Q: What does TASK give for orthorhombic ordered Mg0.75Hg0.25O in Pmn2_1?
A: The calculated excess of the least direct gap over the band gap in TASK is 0.06 eV.